With r2SCAN, we obtain for the Si-H pair (Si on Mo's site and interstitial H) in Mo [Im-3m] (108-site supercell, 1.83 Å apart, sharing 2 host neighbours, H beside 3 Mo) a change in total relaxation volume on association of the two defects of -0.3 Å^3, a largest displacement among the host lattice atoms of 0.07 Å, a net Bader charge of silicon of -0.29 e, a shortest silicon-molybdenum distance of 2.61 Å, a displacement of Si from the ideal lattice site of 0.22 Å and a net Bader charge of hydrogen of -0.57 e.